The initial uptake of MoCl5 after the inhibitor HCOOH (100 Pa; a layer with a one-molecule gap in each cell wherever it stays) on bare Mo(110) vs. amorphous Si3N4, NH2 and NH densities 4.3 and 4.3 nm⁻² (precursor partial pressure 10 Pa) was studied in transition-state theory on r²SCAN+rVV10 (no better than guessing on published processes) (remark: this method missed its lab check on sticking probabilities; first steps on ideal surfaces, not a film's selectivity; one patch of a glass that a learned potential made; the slab has a lower form; this approach missed its lab check on selectivity; uptake on Si3N4 may be too low), where its lg of the substrate-to-substrate uptake rate ratio, Mo(110) divided by Si3N4, T = 250 °C equals 5.0.

Within r²SCAN+rVV10, the reaction Ge-H* + SiH3Cl → Ge-Cl* + SiH4 on H-capped germanium (100)-(2×1) surface, one H on each atom of the dimers (slab cell with a surface area of 1.28 nm²) (remark: not checked against measurements) is found to have a reaction energy to the adsorbed products, relative to the separated reactants of -0.08 eV, a reaction energy between isolated reactants and isolated products of 0.08 eV and a gaseous product desorption energy of 0.17 eV.

The band of the symmetric Ge-H stretch of GeH3 bonded to Ge (one mode per cell) at the reacting site before the step GeH3* → GeH* + H2(g) (at the two atoms of one dimer (Ge-GeH3 and Ge-H)) on Si(001)-(2×1) slab with the remaining surface sites passivated by hydrogen (A_cell = 2.4 nm²) was studied in DFT-PBEsol (remark: not checked against measurements; rough, from few k-points), where its per-cell infrared absorption intensity summed over x and y in the surface plane equals 56 km/mol.

Within DFT (LDA), a (111) superlattice of perovskite SrTiO3 and BaTiO3 (3 and 1 cation planes in turn, stress-free, space group P1, pseudocubic axes a ≤ b ≤ c, single domain at 0 K and fixed strain) (remark: the same calculation in r2SCAN+rVV10 missed its lab check; a very soft mode makes the permittivity uncertain normal to the layers; functionals disagree over twofold along one direction; the cell is polar, so this may be a frozen ferroelectric's response; omits the quantum motion that keeps real SrTiO3 non-polar) is found to have an average static dielectric constant of 600, an out-of-plane ε_s of 740, a static dielectric constant along a of 770, a static permittivity ε_b of 620 and a static dielectric constant along c of 396.

Within DFT-HSE06, interstitial N in alpha-quartz SiO2 (space group P3221) (remark: a lower state may be missing; a further charge may be stable; the carriers may be the host's own; a charge may not be stable; this method missed its lab check) is found to have a max. stable charge state q of 3 e.

B(CO)⁺ formation from gas-phase BH(CO) (e⁻ + BH(CO) → B(CO)⁺ + H + 2e⁻) was studied in CCSD(T)//ωB97X-D3(BJ) (remark: not checked against measurements), where its minimum energy thermochemically required for the reaction at 0 K equals 12.58 eV.

CH2NH* → CH2* + NH* on Ir(111) was studied in optB88-vdW//rev-vdW-DF2 (remark: not checked against measurements), where its ΔE_r (each adsorbed species calculated separately) equals -0.04 eV.

gaseous Hf(OMe)3(SMe)⁻ (doublet, anion of: (methanethiolato)trimethoxohafnium) was studied in ωB97X-D3(BJ) (remark: the ion is at best metastable), where its minimum Hf–O distance between central atom and ligand equals 1.986 angstrom, its longest Hf–O distance from the central atom to a ligand equals 1.997 angstrom, its r(Hf-S) equals 2.558 angstrom, its smallest O–Hf–O bond angle equals 94 degrees, its ∠(O–Hf–O)_max equals 166 degrees and its minimum bond angle θ(O–Hf–S) equals 83 degrees.

Within PBE0-D3(BJ)/SMD//B3LYP-D4 with no outer waters and a literature proton hydration energy, the aqueous equilibrium C10H18N2O8²⁺ ⇌ C10H17N2O8⁺ + H⁺ (ligand, in any protonation state: ethylenediaminetetraacetate) (remark: the same calculation in ωB97M-V/SMD missed its lab check; the method's mean absolute error on like measurements is 3.8 log units) is found to have an acid dissociation constant (pKa) at 25 °C of -2.5.

Within DFT-HSE06, a Mg substitutional on Y in Al3YN4 (space group Cm) (alloy with ordered site occupancies) (remark: not checked against measurements) is found to have a max. stable charge state q of 1 e and a lower limit of the stable charge states of -1 e.

The initial uptake of tricarbonyl(trimethylenemethane)ruthenium after the inhibitor 1,3-dimethylimidazol-2-ylidene (100 Pa; a full layer wherever it stays) on bare Ru(0001) versus methylated amorphous SiO2 (a model of SiOCH), with 2.8 Si-CH3 and 1.4 OH per nm² (precursor partial pressure 10 Pa) was studied in transition-state theory on rev-vdW-DF2//r²SCAN+rVV10 (no better than guessing on published processes) (remark: this method missed its lab check on sticking probabilities; first steps on ideal surfaces, not a film's selectivity; one patch of a glass that a learned potential made; the limits are for a further step that takes 1 s or no time; the slab may have a lower form; this approach missed its lab check on selectivity; uptake on Ru(0001) may be too low; uptake on SiOCH may be too low), where its lower limit of log10 of the uptake-rate ratio Ru(0001)/SiOCH at 250 °C equals -31.7, its lower limit of log10 of the uptake-rate ratio Ru(0001)/SiOCH at 350 °C equals -26.7, its log10(uptake rate on Ru(0001) / uptake rate on SiOCH) at 250 °C, upper limit equals -29.3 and its log10(uptake rate on Ru(0001) / uptake rate on SiOCH) at 350 °C, upper limit equals -22.5.

N on O's site next to N on O's site in alpha-Al2O3 (space group R-3c) (charge -1, spin 1/2, about C1 symmetry, nucleus: N with 4 Al at 1.87 to 1.99 Å, part of the defect and with the most spin) was studied in DFT-HSE06, where its ¹⁴N principal hyperfine coupling constant (smallest in magnitude) equals -9.17 MHz, its principal component of A(¹⁴N) with the second-largest magnitude equals -9.37 MHz, its ¹⁴N hyperfine A-tensor eigenvalue with the largest absolute value equals 83.2 MHz and its core spin-polarisation contribution to the ¹⁴N Fermi contact term equals -30.3 MHz.